First-principles data

We ran r²SCAN on Mn-doped 3C-SiC (F-43m) with 3.12% of the C sites substituted (1.5×10²¹ cm⁻³) (periodic neutral doping, host r2SCAN lattice, single mirror plane at the site, without spin-orbit coupling) (remark: not checked against measurements; another form is close in energy, and other methods may prefer it; the valence band edge is ill-defined) and found that its calculated mean energy of the third-lowest minority-spin Mn d level in the gap (above the valence band edge) is 1.47 eV, its calculated bottom of the third-lowest minority-spin Mn d level in the gap (above the valence band edge) is 1.36 eV, its calculated top of the third-lowest minority-spin Mn d level in the gap (above the valence band edge) is 1.59 eV, its filling of the third-lowest minority-spin Mn d level in the gap is 100 % and its share on Mn of the third-lowest minority-spin Mn d level in the gap is 66 %.